With PBEsol, we obtain for Ba1 O8 Sr1 Zr3 in Cm, No. 8 a ΘD (elastic) of 391.4 K. With PBEsol, we obtain for Al2 Co4 Mo1 Ta1 in P4/mmm, No. 123 (remark: doubtful) a MAE per atom (> 0 for easy axis) of 0.013 meV/atom and a volumetric magnetocrystalline anisotropy Kmc (positive for easy axis, negative for easy plane) of 0.168 MJ/m³. With LDA, we obtain for G-phase MnAl₁₂ a density of electronic states g(E) within roughly 0.4 eV on either side of the Fermi level of 0.296 states/eV per atom. With PBEsol, we obtain for Al2 Co1 Cu6 Ru3 in Cm, No. 8 (+4.5% uniaxial strain along [010]) an a of 13.48 Å, a lattice constant b of 4.146 Å, a cell length c of 5.857 Å, a ρ_calc of 8.959 g/cm3, an average nearest-neighbor distance ⟨dNN⟩ of 2.453 Å and a shortest Cu nearest-neighbour distance of 2.404 Å. With r2SCAN, we obtain for Fe1 Ni2 Ta1 in P4/mmm, No. 123 a magnetization M of 0.23 μ_B/atom. With PBEsol, we obtain for La12In3Al in P4/mmm a calculated electronic band gap of 0.00 eV. With HISS, we obtain for Fe1 Mn2 Ni8 Pt1 in Cm, No. 8 (+1.6% biaxial strain in the (100) plane, other dimensions held) a calculated electronic band gap of 0.00 eV. With EAM (force field), we obtain for Al1 Ta1 Ti2 in P4/mmm, No. 123 (remark: doubtful: it relaxed to a cell whose proportions differ from the given one's by over 8%) an incompressibility of 97 GPa. Calculations on TiGa12 in Im-3 with PBEsol (remark: without LO-TO splitting) yield a highest optical phonon frequency at Γ of 230 cm-1. Calculations on Cu2CoSnSe4 in I-42m with HSEsol yield a magnetization M of 0.37 μ_B/atom. Calculations on Ge1 Hf1 Ta1 in P4/nmm, No. 129 (at 5 GPa) with r2SCAN yield a density of electronic states g(E) within roughly 0.2 eV on either side of the Fermi level of 0.321 states/eV per atom. With PBEsol, we obtain for SrB2PbO6 in R-3 (+3% biaxial strain in the (0001) plane, other dimensions held) a calculated Eg^dir of 2.335 eV.